crystal	symmetry	method	result
Ca2LaPd	No. 62	DFT (r2SCAN)	signed spin polarisation of the current (majority +, minority −) -1 %; lowest intraband plasma frequency over all polarization directions 1.66 eV; plasma frequency maximized over polarization directions 1.84 eV; bulk resistivity times mean free path, ρ0λ 34.0 10⁻¹⁶ Ω m²; ρλ along the best axis 30.2 10⁻¹⁶ Ω m²; highest ρλ among the transport axes 40.2 10⁻¹⁶ Ω m²
Ca3Cd2In	No. 123	DFT (PBEsol)	line resistivity at 8 nm linewidth and 300 K (square cross-section) 23.0 micro-ohm cm